Relaxed structures from a DFT study of atomic I adsorbed on Al/Ni-terminated NiAl(110) precovered with 7.5 I per nm²

They can include metastable forms and reference structures, such as a clean host or a free molecule. Learned potentials proposed many of the starting structures, and made any amorphous part.

A slab (Al32I8Ni32), relaxed in rev-vdW-DF2 with the first 32 atoms held:
72
Lattice="9.9787 0 0 -3.3262 9.408 0 0 0 22.5" pbc="T T F"
Ni 0 0 6
Al 2.495 0 6
Ni 4.989 0 6
Al 7.484 0 6
Al -0.832 2.352 6
Ni 1.663 2.352 6
Al 4.158 2.352 6
Ni 6.652 2.352 6
Ni -1.663 4.704 6
Al 0.832 4.704 6
Ni 3.326 4.704 6
Al 5.821 4.704 6
Al -2.495 7.056 6
Ni 0 7.056 6
Al 2.495 7.056 6
Ni 4.989 7.056 6
Al 0.832 1.176 8.037
Ni 3.326 1.176 8.037
Al 5.821 1.176 8.037
Ni 8.316 1.176 8.037
Ni 0 3.528 8.037
Al 2.495 3.528 8.037
Ni 4.989 3.528 8.037
Al 7.484 3.528 8.037
Al -0.832 5.88 8.037
Ni 1.663 5.88 8.037
Al 4.158 5.88 8.037
Ni 6.653 5.88 8.037
Ni -1.663 8.232 8.037
Al 0.832 8.232 8.037
Ni 3.326 8.232 8.037
Al 5.821 8.232 8.037
Al 2.494 0.001 10.003
Al 7.484 0 10.029
Al -0.832 2.353 10.003
Al 4.158 2.352 10.029
Al 0.832 4.704 10.029
Al 5.82 4.705 10.003
Al -2.495 7.056 10.029
Al 2.494 7.056 10.003
Ni 5.001 0.016 10.103
Ni 6.642 2.336 10.103
Ni 1.674 2.368 10.103
Ni -1.652 4.72 10.103
Ni 3.315 4.688 10.103
Ni -0.011 7.04 10.103
Ni 5.001 7.072 10.103
Ni 6.642 9.392 10.103
Ni 8.298 1.141 11.931
Ni 3.353 1.204 11.931
Ni 4.971 3.494 11.931
Ni 0.027 3.556 11.931
Ni 1.646 5.845 11.931
Ni 6.679 5.908 11.931
Ni -1.681 8.197 11.931
Ni 3.353 8.26 11.931
Al 0.83 1.177 12.043
Al 7.482 3.53 12.043
Al 4.156 5.882 12.043
Al 0.83 8.233 12.043
Al 5.823 1.175 12.436
Al 2.496 3.527 12.436
Al -0.83 5.879 12.436
Al 5.823 8.231 12.436
I 2.461 0.024 14.067
I 9.114 2.376 14.068
I 5.788 4.728 14.067
I 2.461 7.08 14.067
I 5.804 1.188 15.14
I 2.478 3.541 15.14
I -0.848 5.892 15.14
I 5.804 8.244 15.14

A slab (Al32I8Ni32), relaxed in rev-vdW-DF2 with the first 32 atoms held:
72
Lattice="9.9787 0 0 -3.3262 9.408 0 0 0 22.5" pbc="T T F"
Ni 0 0 6
Al 2.495 0 6
Ni 4.989 0 6
Al 7.484 0 6
Al -0.832 2.352 6
Ni 1.663 2.352 6
Al 4.158 2.352 6
Ni 6.652 2.352 6
Ni -1.663 4.704 6
Al 0.832 4.704 6
Ni 3.326 4.704 6
Al 5.821 4.704 6
Al -2.495 7.056 6
Ni 0 7.056 6
Al 2.495 7.056 6
Ni 4.989 7.056 6
Al 0.832 1.176 8.037
Ni 3.326 1.176 8.037
Al 5.821 1.176 8.037
Ni 8.316 1.176 8.037
Ni 0 3.528 8.037
Al 2.495 3.528 8.037
Ni 4.989 3.528 8.037
Al 7.484 3.528 8.037
Al -0.832 5.88 8.037
Ni 1.663 5.88 8.037
Al 4.158 5.88 8.037
Ni 6.653 5.88 8.037
Ni -1.663 8.232 8.037
Al 0.832 8.232 8.037
Ni 3.326 8.232 8.037
Al 5.821 8.232 8.037
Al 2.494 0 10.029
Al 7.483 0.001 10.003
Al -0.832 2.352 10.029
Al 4.157 2.353 10.003
Al 0.831 4.705 10.003
Al 5.821 4.704 10.029
Al -2.496 7.057 10.003
Al 2.494 7.056 10.029
Ni 0.01 0.016 10.103
Ni 1.651 2.337 10.103
Ni 6.663 2.368 10.103
Ni 3.337 4.72 10.103
Ni 8.304 4.689 10.103
Ni 4.978 7.041 10.103
Ni 0.011 7.072 10.103
Ni 1.651 9.393 10.103
Ni 3.305 1.144 11.931
Ni 8.339 1.207 11.931
Ni -0.021 3.496 11.931
Ni 5.013 3.559 11.931
Ni 6.631 5.848 11.931
Ni 1.686 5.911 11.931
Ni 3.305 8.2 11.931
Ni -1.64 8.263 11.931
Al 5.819 1.177 12.043
Al 2.493 3.529 12.043
Al -0.833 5.881 12.043
Al 5.819 8.233 12.043
Al 0.831 1.177 12.436
Al 7.483 3.529 12.436
Al 4.157 5.88 12.436
Al 0.831 8.232 12.436
I 7.472 0.008 14.067
I 4.146 2.36 14.067
I 0.82 4.712 14.067
I 7.473 7.064 14.067
I 0.826 1.18 15.14
I 7.478 3.532 15.14
I 4.152 5.884 15.14
I 0.826 8.236 15.14

A slab (Al32I8Ni32), relaxed in rev-vdW-DF2 with the first 32 atoms held:
72
Lattice="9.9787 0 0 -3.3262 9.408 0 0 0 22.5" pbc="T T F"
Ni 0 0 6
Al 2.495 0 6
Ni 4.989 0 6
Al 7.484 0 6
Al -0.832 2.352 6
Ni 1.663 2.352 6
Al 4.158 2.352 6
Ni 6.652 2.352 6
Ni -1.663 4.704 6
Al 0.832 4.704 6
Ni 3.326 4.704 6
Al 5.821 4.704 6
Al -2.495 7.056 6
Ni 0 7.056 6
Al 2.495 7.056 6
Ni 4.989 7.056 6
Al 0.832 1.176 8.037
Ni 3.326 1.176 8.037
Al 5.821 1.176 8.037
Ni 8.316 1.176 8.037
Ni 0 3.528 8.037
Al 2.495 3.528 8.037
Ni 4.989 3.528 8.037
Al 7.484 3.528 8.037
Al -0.832 5.88 8.037
Ni 1.663 5.88 8.037
Al 4.158 5.88 8.037
Ni 6.653 5.88 8.037
Ni -1.663 8.232 8.037
Al 0.832 8.232 8.037
Ni 3.326 8.232 8.037
Al 5.821 8.232 8.037
Al 2.495 0 10.018
Al 7.484 0 10.018
Al -0.831 2.353 10.018
Al 4.158 2.352 10.019
Al 0.832 4.704 10.018
Al 5.82 4.704 10.019
Al -2.495 7.056 10.018
Al 2.494 7.055 10.018
Ni 9.968 0.008 10.117
Ni 1.674 2.345 10.117
Ni 6.643 2.359 10.117
Ni -1.653 4.697 10.117
Ni 3.316 4.711 10.118
Ni 4.999 7.048 10.117
Ni -0.01 7.063 10.117
Ni 1.674 9.401 10.117
Ni 3.315 1.184 11.922
Ni 8.329 1.167 11.922
Ni -0.013 3.538 11.923
Ni 5.003 3.518 11.923
Ni 1.676 5.871 11.922
Ni 6.64 5.89 11.922
Ni -1.651 8.223 11.921
Ni 3.313 8.24 11.921
Al 0.832 1.177 12.186
Al 5.822 1.175 12.187
Al 2.495 3.527 12.187
Al 7.484 3.529 12.187
Al -0.831 5.881 12.186
Al 4.158 5.878 12.186
Al 0.831 8.231 12.186
Al 5.82 8.232 12.186
I 4.08 0.645 14.368
I 7.568 1.708 14.368
I 0.752 2.994 14.368
I 4.236 4.058 14.369
I 7.401 5.349 14.367
I 0.913 6.408 14.369
I 4.077 7.702 14.366
I -2.412 8.76 14.367

A slab (Al32I7Ni32), relaxed in rev-vdW-DF2 with the first 32 atoms held:
71
Lattice="9.9787 0 0 -3.3262 9.408 0 0 0 22.5" pbc="T T F"
Ni 0 0 6
Al 2.495 0 6
Ni 4.989 0 6
Al 7.484 0 6
Al -0.832 2.352 6
Ni 1.663 2.352 6
Al 4.158 2.352 6
Ni 6.652 2.352 6
Ni -1.663 4.704 6
Al 0.832 4.704 6
Ni 3.326 4.704 6
Al 5.821 4.704 6
Al -2.495 7.056 6
Ni 0 7.056 6
Al 2.495 7.056 6
Ni 4.989 7.056 6
Al 0.832 1.176 8.037
Ni 3.326 1.176 8.037
Al 5.821 1.176 8.037
Ni 8.316 1.176 8.037
Ni 0 3.528 8.037
Al 2.495 3.528 8.037
Ni 4.989 3.528 8.037
Al 7.484 3.528 8.037
Al -0.832 5.88 8.037
Ni 1.663 5.88 8.037
Al 4.158 5.88 8.037
Ni 6.653 5.88 8.037
Ni -1.663 8.232 8.037
Al 0.832 8.232 8.037
Ni 3.326 8.232 8.037
Al 5.821 8.232 8.037
Al 2.529 0.024 10.032
Al 4.165 2.347 9.998
Al 9.133 2.319 10.047
Al 0.801 4.725 10.01
Al 5.81 4.664 10.032
Al -2.475 7.042 9.995
Al 2.521 7.08 10.047
Ni 6.664 2.338 10.132
Ni 1.645 2.381 10.075
Ni 8.287 4.644 10.111
Ni 3.293 4.712 10.075
Ni 5.001 7.038 10.076
Ni 0.047 7.103 10.111
Ni -3.306 9.403 10.076
Ni 1.68 9.402 10.132
Al 4.17 9.399 10.065
Ni -0.062 3.508 11.941
Ni 6.659 5.814 11.897
Ni 1.662 5.945 11.941
Ni -1.599 8.248 11.897
Ni 3.373 1.213 11.961
Ni 8.34 1.18 12.049
Ni 4.97 3.472 11.961
Al 2.423 3.579 12.036
Al -0.832 5.88 12.025
Ni 3.331 8.207 12.049
Al 5.827 8.228 12.047
Al 0.911 1.144 12.101
Al 5.891 1.127 12.132
Al 4.215 5.816 12.101
Al 7.413 3.506 12.465
Al 0.829 8.306 12.465
I -2.429 7.01 14.031
I 0.704 4.795 14.136
I 3.792 2.611 14.159
I 9.539 1.023 14.414
I 3.879 7.129 14.414
I 7.132 3.615 15.18
I 0.632 8.535 15.18
